r2SCAN gives an In atom (bonded to 4 O; to 5 O without the defect; 2.45 Å from the defect) at an O vacancy (charge 0; the missing O was bonded to 2 In and 1 Ga; nearest metals Ga at 1.6 Å, In at 1.8 Å, In at 2.4 Å, Ga at 3.4 Å and In at 3.6 Å) in low-density amorphous structure of InGaZnO4 at 4.75 grams per cubic centimetre (remark: not checked against measurements; a learned potential made the glass; with the core hole its sign may differ) an In 1s binding energy shift in the initial-state approximation, relative to the In mean in the pristine film of 0.48 eV and an In 1s binding energy shift without final-state effects, relative to the same atom in the absence of the defect of 0.47 eV.
r2SCAN gives an In atom (bonded to 6 O; 2.73 Å from the defect) at interstitial H (charge -1; as a hydroxyl; nearest metals Zn at 2.4 Å, In at 2.6 Å, In at 2.7 Å, In at 2.7 Å and In at 2.8 Å) in amorphous In-Ga-Zn-O (In:Ga:Zn = 5:1:3) (remark: not checked against measurements; a learned potential made the glass; it may ionize in a larger cell; metals trap two of the electrons, and in HSE06 such forms are almost never as stable as charge +1; without the cell's charged background, about 0.2 eV higher per unit of positive charge; with the core hole its sign may differ) an In 1s binding energy shift in the initial-state approximation, relative to the In mean in the pristine film of 0.14 eV and an In 1s binding energy shift without final-state effects, relative to the same atom in the absence of the defect of 0.23 eV.
r2SCAN gives an In atom (bonded to 5 O; 3.14 Å from the defect) at interstitial H (charge -1; as a hydroxyl; nearest metals Ga at 2.4 Å, Zn at 2.6 Å, Ga at 2.6 Å, Ga at 2.6 Å and In at 2.9 Å) in amorphous In-Ga-Zn oxide (In:Ga:Zn = 2:1:1) (remark: not checked against measurements; a learned potential made the glass; the structure isn't a minimum in HSE06; metals trap two of the electrons, and in HSE06 such forms are almost never as stable as charge +1; includes a lasting rearrangement of the glass; without the cell's charged background, about 0.2 eV higher per unit of positive charge; with the core hole its sign may differ) an In 1s binding energy shift in the initial-state approximation, relative to the In mean in the pristine film of 0.20 eV and an In 1s binding energy shift without final-state effects, relative to the same atom in the absence of the defect of -0.01 eV.
r2SCAN gives an In atom (bonded to 6 O; 2.58 Å from the defect) at interstitial H (charge +1; as a hydroxyl; nearest metals Zn at 2.4 Å, In at 2.6 Å, Ga at 2.7 Å, In at 3.1 Å and In at 3.1 Å) in amorphous In-Ga-Zn oxide (In:Ga:Zn = 3:1:1) (remark: not checked against measurements; a learned potential made the glass; without the cell's charged background, about 0.2 eV higher per unit of positive charge; with the core hole its sign may differ) an In 1s binding energy shift in the initial-state approximation, relative to the In mean in the pristine film of -0.31 eV and an In 1s binding energy shift without final-state effects, relative to the same atom in the absence of the defect of 0.01 eV.